Simulation summary

## WAl5 [P6322, No. 182], (11-22) face
DFT-r2SCAN results
surface energy: 1.71 J/m2

## Cu3GeSe4 [I-42m], (110) surface
DFT-r2SCAN results
surface energy: 0.49 J/m2